Calculated properties

Task: estimate the r2SCAN result for RhIr2Ga4 (space group I4/mmm).
Answer: states at the Fermi level per eV per atom of its element (Rh 4d) 0.49, states at the Fermi level per eV per atom of its element (Ir 5d) 0.45, states at the Fermi level per eV per atom of its element (Ga 4s) 0.068 and states at the Fermi level per eV per atom of its element (Ga 4p) 0.22